* Si: silicon with 2 C, 1 Ge and 1 H added, and 1 Si removed, in charge state −1, structure 19dcee: PBEsol total energy change from the initial state 0.53 eV